Computed values

According to r²SCAN, Na₃TaSe₃S (Cm) has a direction-averaged hole mass m_h (harmonic mean) of 1.880 m_e, a largest normal-mode wavenumber at the simulation cell's Brillouin-zone center of 413.3 1/cm and an energy of mixing ΔE_mix (reference states: Na₃TaS₄ and Na₃TaSe₄, both in space group I-42m) of -0.148 meV per atom.
At the PBEsol level, BAl2PAs2 (I-4m2) shows a direction-averaged hole mass m_h (harmonic mean) of 0.258 m_e, a Hill-averaged shear modulus G_H of 53.63 GPa, a Young's modulus (Voigt–Reuss–Hill average) of 134.7 GPa, an elastic tensor component C11 of 170.6 GPa and an elastic tensor component C12 of 31.95 GPa.
At the PBEsol level, Zn2SO (Pm) shows a direction-averaged hole mass m_h (harmonic mean) of 0.413 m_e, a Hill-averaged shear modulus G_H of 35.66 GPa, a Young's modulus (Voigt–Reuss–Hill average) of 95.98 GPa, a largest normal-mode wavenumber at the simulation cell's Brillouin-zone center of 485.7 1/cm, an energy of mixing ΔE_mix (reference states: ZnO and ZnS, both in space group R3m) of 69.63 meV per atom and a polycrystalline Poisson's ratio ν (Hill average) of 0.346.
At the PBEsol level, Cs6OTe2 (P-3m1) (remark: doubtful) shows a direction-averaged hole mass m_h (harmonic mean) of 1.092 m_e.
At the PBEsol level, Ca₂MgPAs (Cmc2₁) shows a direction-averaged hole mass m_h (harmonic mean) of 1.451 m_e, a Hill-averaged shear modulus G_H of 31.90 GPa, a Young's modulus (Voigt–Reuss–Hill average) of 78.92 GPa, a polycrystalline Poisson's ratio ν (Hill average) of 0.237 and a longitudinal sound velocity v_l (polycrystalline) of 5.632 km/s.
According to PBEsol, BaB₂HfO₆ (R-3c) has a direction-averaged hole mass m_h (harmonic mean) of 7.675 m_e, a Hill-averaged shear modulus G_H of 35.46 GPa, a Young's modulus (Voigt–Reuss–Hill average) of 95.02 GPa, an elastic tensor component C11 of 232.9 GPa and an elastic tensor component C12 of 80.73 GPa.
At the rVV10 level, SnB2O3Br2 (P31m) (remark: doubtful: the gap is so narrow that the bands may be inverted) shows a direction-averaged hole mass m_h (harmonic mean) of 0.718 m_e.
At the BEEF-vdW level, CaBiAsO₆ (P312) shows a direction-averaged hole mass m_h (harmonic mean) of 4.108 m_e, a Hill-averaged shear modulus G_H of 45.87 GPa, a Young's modulus (Voigt–Reuss–Hill average) of 117.8 GPa, an elastic tensor component C11 of 206.9 GPa and an elastic tensor component C12 of 98.12 GPa.
According to PBEsol, Ca₂BiTaO₆ (R-3) has a direction-averaged hole mass m_h (harmonic mean) of 0.571 m_e, a Hill-averaged shear modulus G_H of 63.14 GPa, a Young's modulus (Voigt–Reuss–Hill average) of 163.7 GPa, an elastic tensor component C11 of 249.4 GPa and an elastic tensor component C12 of 117.2 GPa.
At the PBEsol level, Tl₂PbI₂Cl₂ (Cm) shows a direction-averaged hole mass m_h (harmonic mean) of 0.820 m_e, a largest normal-mode wavenumber at the simulation cell's Brillouin-zone center of 158.5 1/cm and an energy of mixing ΔE_mix (reference states: Tl₂PbI₄ and Tl₂PbCl₄, both in space group C2/m) of 13.13 meV per atom.
At the PBEsol level, CsKSbH (P3m1) shows a direction-averaged hole mass m_h (harmonic mean) of 1.216 m_e, an elastic tensor component C11 of 21.79 GPa, an elastic tensor component C12 of 7.80 GPa, an elastic tensor component C13 of 0.42 GPa and an elastic tensor component C33 of 12.33 GPa.
According to AM05, BaSrBiTaO₆ (R3) (remark: doubtful) has a direction-averaged hole mass m_h (harmonic mean) of 0.538 m_e.
According to r²SCAN+D3(BJ)-ATM, Cd₅MgS₄TeSe (Pm) has a direction-averaged hole mass m_h (harmonic mean) of 0.454 m_e.
According to LDA, K₂BaO₂ (P-3m1) (remark: doubtful) has a direction-averaged hole mass m_h (harmonic mean) of 4.836 m_e.
According to WC, NaLuTe₂ (R-3m) has a direction-averaged hole mass m_h (harmonic mean) of 0.288 m_e.
According to MS1, NaAg₃HfSe₄ (P-43m) has a direction-averaged hole mass m_h (harmonic mean) of 0.640 m_e.
According to HSEsol, Mg4BeSe2Te3 (Imm2) (remark: doubtful) has a direction-averaged hole mass m_h (harmonic mean) of 0.517 m_e.
At the r²SCAN level, ZnAgRhH₆ (F-43m) shows a direction-averaged hole mass m_h (harmonic mean) of 0.793 m_e.
According to PBEsol, Sc₄InGaN₆ (P2/m) (remark: doubtful) has a direction-averaged hole mass m_h (harmonic mean) of 0.409 m_e.
According to BEEF-vdW, ordered Rb₀.₅Na₀.₅Br (P4/nmm) has a direction-averaged hole mass m_h (harmonic mean) of 1.375 m_e and a largest normal-mode wavenumber at the simulation cell's Brillouin-zone center of 265.8 1/cm.
According to PBEsol, CsRbS (P6₃/mmc) (remark: doubtful) has a direction-averaged hole mass m_h (harmonic mean) of 0.693 m_e.
At the r²SCAN level, AgAsO3 (C2/m) (remark: doubtful) shows a direction-averaged hole mass m_h (harmonic mean) of 1.016 m_e.
At the PBEsol level, Sr₂PbSnO₆ (P2₁/c) shows a direction-averaged hole mass m_h (harmonic mean) of 2.208 m_e, a Hill-averaged shear modulus G_H of 63.68 GPa, a Young's modulus (Voigt–Reuss–Hill average) of 164.7 GPa, a polycrystalline Poisson's ratio ν (Hill average) of 0.293 and a longitudinal sound velocity v_l (polycrystalline) of 5.532 km/s.
At the HSE06+D3(BJ) level, As₄Te₃SeCl₄ (P1) shows a direction-averaged hole mass m_h (harmonic mean) of 0.464 m_e, a Hill-averaged shear modulus G_H of 10.02 GPa, a Young's modulus (Voigt–Reuss–Hill average) of 26.16 GPa, a largest normal-mode wavenumber at the simulation cell's Brillouin-zone center of 265.0 1/cm and a polycrystalline Poisson's ratio ν (Hill average) of 0.306.